DFT results

Task: estimate the DD-RSH-CAM result for an Ag(i) center in monoclinic arsenic telluride.
Answer: closest silver–arsenic distance, charge state +1 2.69 Å

Task: estimate the r2SCAN+rVV10 result for Ag on Al's site in Al4Sb3As (P-43m) (an ordered alloy).
Answer: closest silver–arsenic distance, charge state -1 2.55 Å, Δr(Ag) from the lattice site, q = -1 0.13 Å, closest silver–arsenic distance, charge state -2 2.55 Å and Δr(Ag) from the lattice site, q = -2 0.10 Å